HSE06 run on β-Si3N4 (P63/m), Hf on Si's site next to a vacancy of N, on the N site with 3 Si neighbours at a mean 1.73 Å, net spin 1 μB at charge +2 and 0 μB at charge +1 (remark: one charge is never the lowest (negative U); such energies were too low in their lab check) finished: vertical luminescence energy for conduction-band electron capture, initial defect charge +2 = 3.90 eV, vertical optical ionization energy, hole to the valence band, initial charge state +2 = 1.86 eV
r²SCAN+rVV10 run on single Mn adatom at a square-microfacet (A-type) step on the Ag(111) surface (remark: the adatom is metastable, as it's lower once it enters or rearranges the surface) finished: ΔE(terrace → step foot) = -0.634 eV
r2SCAN run on tantalum nitride (Ta3N5) (Cmcm), gadolinium at the tantalum position, 4c Wyckoff site, 6 N neighbors, mean distance 2.08 Å finished: N_unpaired (excluding 4f, q = +2) = 0.0, N_unpaired (excluding 4f, q = +1) = 1
PBEsol on HSE06 geometries run on gallium phosphide (GaP), tin at the phosphorus position, charge 0, spin 1/2, about C1 symmetry, nucleus: Ga with 3 P at 2.33 to 2.34 Å and 1 Sn at 2.66 Å, 2.66 Å from the atom with the most spin (remark: the isotropic part lacks core polarization) finished: isotropic hyperfine parameter a(⁶⁹Ga) = 94.8 MHz, Ga-69 dipolar hyperfine constant A_dip (A∥ = A_iso + 2A_dip) = 43.5 MHz
rev-vdW-DF2//r²SCAN+rVV10 run on LiF (100) surface, ligand transfer F* + BBr3 → Br* + BFBr2, which hands Br to a top Li atom (originally bonded to 5 F), cell area 1.18 nm² (remark: r2SCAN+rVV10 missed its lab check on barriers; a lower path may exist; the saddle may be that of another motion) finished: activation barrier relative to the adsorbed state = 0.45 eV, transition-state energy relative to the separated reactants = -0.20 eV, reverse barrier (from the adsorbed state) = 0.46 eV
LAK on r²SCAN geometries run on amorphous In-Ga oxide (In:Ga = 1:1), O atom (bonded to 3 Ga at 1.86 to 1.96 Å), defect-free, quenched sample 6 (remark: such values missed their lab check; a learned potential made the glass) finished: nuclear quadrupole coupling constant C_Q of ¹⁷O = 3.74 MHz
r2SCAN run on Pb-doped 4H-SiC (P6₃mc, 1.56% of C sites substituted, 7.6×10²⁰ cm⁻³), dopants: neutral and periodic, site: hexagonal, neighbors: 4 Si, lattice: undoped r2SCAN, site symmetry: 3m, SOC: off (remark: not checked against measurements; another form is close in energy, and other methods may prefer it) finished: electron–dopant coupling strength (RMS matrix element × cell volume, Δk = 1.18 Å⁻¹, 0.00 eV from the CB edge) = 110 eV Å³
r²SCAN ΔSCF on HSE06 geometries run on a-HfO2 on a-InGaZnO4, O atom (bonded to 1 Si at 1.66 Å, 1 Ga at 1.89 Å and 1 Zn at 1.99 Å; bonded to the added Si; 4.6 Å into the amorphous InGaZnO4 from the interface) at Si on Ga's site with added H (charge +2; 2.6 Å into the amorphous InGaZnO4 from the interface) in a stack (remark: atoms' shifts narrowly missed their lab check; one small model of the interface; includes a wider rearrangement of the stack) finished: oxygen 1s binding energy minus its average over the interior of the amorphous InGaZnO4 lacking the defect = 1.68 eV
DD-PBE0 on HSE06 geometries run on gallium nitride (GaN), manganese–arsenic complex (Mn_Ga–As_N), charge +2, spin 1, about C3v symmetry, nucleus: N with 1 Mn at 1.81 Å and 3 Ga at 2.01 to 2.03 Å, 1.81 Å from the atom with the most spin, mean of 3 alike finished: a_iso(¹⁴N) = -3.54 MHz, dipolar hyperfine coupling T of ¹⁴N (A∥ = A_iso + 2T) = -2.17 MHz, CQ(¹⁴N) = 0.65 MHz, spin density integrated over the atom's Voronoi cell = -0.061 electrons
rev-vdW-DF2 run on CO2(ads) → CO(ads) + O(ads) on HfN(100) with mixed Hf/N termination (remark: not checked against measurements) finished: ΔEr (each adsorbed species calculated separately) = 0.14 eV
B2GP-PLYP-D3(BJ)//ωB97X-D3(BJ) run on reaction Cr(CO)5(OH2)(g) + e⁻ → Cr(CO)5⁻(g) + H2O⁺(g) + e⁻ (remark: not checked against measurements; spin-contaminated) finished: thermochemical threshold at 0 K = 11.56 eV
ωB97M-V/SMD//B3LYP-D4 run on the aqueous cleavage of the Si-Br bond of Si(SiH3)3-Br (a cluster model of silicon after a halogen's etch) by water, 2 further explicit waters, in pure water, associative path (remark: this method missed its lab check; rough, as its top isn't a saddle) finished: Gibbs energy of activation at 25 °C taken as the largest increase from the reactants or any preceding minimum = 25.4 kJ/mol, log10 of the per-bond transition state theory rate in s⁻¹ at 25 °C in pure H2O = 8.3
r²SCAN molecular dynamics run on MoS2, recoiling S atom, 2H polytype, bonded to 3 Mo, 150-atom cell at 0 K, at r2SCAN+rVV10's lattice, kicked along [-0.11 -0.89 1 -0.55], 104° from pointing at a bonded neighbour, on a line that passes 1.1 Å from the S atom 4.7 Å ahead (remark: not checked against measurements) finished: TDE for any surviving defect = 13.7 eV, displacement threshold energy Ed for creating a Frenkel pair of any atom = 13.7 eV
rev-vdW-DF2 run on TiN(111), with a full layer of O in the places of the next N, band of the skeletal bend at Ti bonded to three N and three O (mixed with the motion of the slab's own bonds; 5 modes per cell), simulation cell of 0.9 nm² (remark: not checked against measurements; an idealized termination; less sure, as it couples to atoms that were held) finished: IIR per cell (E ⊥ surface) = 0.0 km/mol
r²SCAN on r²SCAN+rVV10 geometries run on vacuum-separated HfO2 (001) slab containing 6 cation planes and constructed from the non-centrosymmetric orthorhombic structure (space group Pca2_1), polarization along the c axis, 1×2 cell, 2 added OH⁻ ions on the positive face and 2 added H⁺ ions on the negative face, 1 Y_Hf with 1 H_i in the 52 Å² cell, dopants in the outer cation layer of the negative polar surface (remark: the same calculation in r2SCAN+rVV10 missed its lab check; includes a rearrangement of a face with the dopants in the middle) finished: ΔE_seg of Y from the middle of the slab (favorable if < 0) = -1.537 eV per Y
r²SCAN on r²SCAN+rVV10 geometries run on Pt(111) with one fcc-bound O atom per four top-layer Pt atoms (2×2 periodicity), O atom (in C9H9O3Ru; bonded to C; O-C 1.14 Å) of the adsorbed product of the step Ru(dmbd)(CO)3 → C9H9O3Ru* + H* (Ru(dmbd)(CO)3 dissociates at a C-H bond of one of the diene's methyls; dmbd = 2,3-dimethylbutadiene), areal coverage of 0.94 per square nanometer (remark: the program warned about the relaxation's electronic state; the product may have lower forms) finished: ground-state QTAIM charge of O = -1.13 e, Bader charge on core-ionised O, counting the hole's positive charge = -0.71 e, screening electrons gained by the adsorbate with the core hole (Bader count, which overstates charge transfer) = 0.81
HSE06 on r²SCAN geometries run on amorphous In-Ga-Zn oxide (In:Ga:Zn = 10:1:1), In atom (bonded to 5 O; to 6 O without the defect; 2.66 Å from the defect) at an O vacancy (charge +2; the missing O was bonded to 4 In; nearest metals In at 2.1 Å, In at 2.4 Å, In at 2.4 Å, In at 2.7 Å and In at 3.6 Å) (remark: such values missed their lab check, which had only other elements; a learned potential made the glass) finished: nuclear quadrupole interaction constant C_Q(¹¹⁵In) = -325 MHz
r²SCAN ΔSCF on r²SCAN+rVV10 geometries run on bare hexagonal La2O3(0001) surface, Si atom (in Cl4Si2; bonded to 2 Cl and Si, and to O of the surface; one of 2 alike) of reacted Si2Cl6 (split into Cl4Si2 (on La and O) and 2 × Cl (on La)), areal coverage of 0.83 per square nanometer (remark: not checked against measurements; other products may be lower) finished: Si 2p3/2 chemical shift in the initial-state approximation, referenced to silicon bonded to 3 Cl and one Si in the free Si2Cl6 molecule = -1.54 eV
B3LYP-D4/C-PCM run on first intermediate in the aqueous oxidation of the Si-Ge bond of Si(GeH3)(OH)F-GeH3 (a cluster model of SiGe) by HO2⁻, 3 further explicit waters, etchant at 1 mol/L, multistep oxidation; at this point: adduct finished: Si(central)–Ge(leaving) bond length = 2.418 angstrom
RPBE run on 2H-WSe2, chlorine–chlorine complex (Cl_Se–Cl_Se), 2H polytype, at the measured lattice, charge 0, D3h symmetry, atom: one of the defect's two Cl, with 3 W as neighbours (remark: the structure may be metastable in r2SCAN) finished: Einstein wavenumber ν̃_E in the stiffest direction with the remaining atoms held fixed = 231 cm^-1
PBEsol on r²SCAN geometries run on In atom occupying an W site in amorphous W4N, averaged over the different sites (remark: not checked against measurements; a learned potential made the glass; only 2 sites gave a value; sites were chosen for an easy hop of the host's atom) finished: binding energy with an adjacent tungsten vacancy, positive when binding is favorable = 0.86 eV
HSE06-D3(BJ)//r²SCAN+rVV10 run on bare GaSb(110), etch step *SbH + HBr(g) → Br (on 1 Ga) + *SbH-H (HBr splitting its H-Br bond; once the site has reacted with 1 HBr), 1.58 nm² cell (remark: its k-points omit Γ, so the gap may be too wide) finished: calculated HOMO–LUMO gap of the thin slab before the step, including surface states = 1.66 eV, pre-reaction highest occupied energy level of the slab with respect to vacuum = -5.46 eV, energy of the lowest unoccupied state of the initial slab, referenced to vacuum = -3.80 eV, calculated thin-slab energy gap at the reaction saddle point, taking surface states into account = 1.65 eV, calculated energy gap Eg of the thin slab with its surface states after reaction, before product desorption = 1.64 eV
PBEsol run on Hf0.5Zr0.5O2:S in the polar Pca21 orthorhombic phase, 1.56% anion-site substitution, cell relaxed to zero stress, single Hf16Zr16O63S SQS, all units switched together through Pbcm, oxygen penetrating the cation planes (remark: the same calculation in r2SCAN+rVV10 missed its lab check; real films switch at far lower fields) finished: intrinsic switching field from the maximum slope of the energy path, forward = 14.8 MV/cm, ideal coercive field from the steepest point of the switching energy profile, backward = 14.7 MV/cm
r2SCAN run on H-for-O substitution in the TiN(001)/a-Al2O3/TiN(001) stack (excess O: 5.2 nm⁻²), in a-Al2O3, 8.8 Å from the outermost atomic plane of the electrode at interface 1, coordinated by 3 Al, 8.6×10¹³ cm⁻² (remark: one site in one model; includes another atom's leaving its site) finished: defect charge q for the Fermi level at that of the electrode = 1 e, number of electrons transferred from the defect to the electrode (Bader) = 0.34, Bader effective charge of the H atom (negative = electrons gained) = -0.80 e, d(H–Al), shortest bond of the H atom = 1.700 angstrom